Calculated properties

tetragonal cupric oxide (P42/mmc), +4.5% biaxial strain in the (100) plane, other dimensions held by PBEsol → theoretical band gap 0.00 eV
SiGe (Imm2) by LDA → bulk modulus 85 GPa
PtMo3Te8 (Pmm2), +1.5% biaxial strain in the (010) plane by r2SCAN+SOC → density of states within about 0.4 eV of the Fermi level 0.400 states/eV per atom
hexagonal Nb3AlC2 (P63/mmc) by PBEsol → formation energy -0.65 eV/atom